Simulation summary

Task: estimate the r2SCAN on r2SCAN+rVV10 geometries result for a surface N atom (bonded to 2 H and Si, and to Hf of the adsorbate; donating an H bond to N; 0.1 Å below the adsorbate-free surface's top heavy atom; one of 3 alike) beside the adsorbed product of the step Hf-N-H* + TaCl5 → Hf-N-TaCl4* + HCl (earlier: HfCl4 binds at N-H and loses Cl as HCl, then NH3 replaces the grafted group's Cl with NH2, releasing HCl (three times)) on β-Si3N4(0001) with 6.0 NH2 and 6.0 NH per nm² (coverage 0.67 per nm²) (remark: the product may have lower forms).
Answer: Bader effective charge of nitrogen in the ground state -1.64 e, QTAIM charge of N in the presence of the core hole, including the hole's charge -1.46 e and range of initial-state N 1s core-level shifts among like atoms (max − min) 0.44 eV